Calculated properties

r2SCAN gives an O atom (bonded to 3 In; 3.89 Å from the defect) at interstitial H (charge -1; as H on metal; nearest metals In at 1.8 Å, In at 1.9 Å, In at 2.9 Å, In at 3.2 Å and In at 3.3 Å) in indium gallium oxide (amorphous, 3 In per 1 Ga) (remark: not checked against measurements; a learned potential made the glass; usually not the lowest form at this charge; without the cell's charged background, about 0.2 eV higher per unit of positive charge; with the core hole its sign may differ) an initial-state O 1s core-level binding energy shift relative to the O average in the defect-free film of -0.81 eV and an initial-state O 1s core-level shift (CLS) from the same atom's binding energy in the pristine structure of -0.07 eV.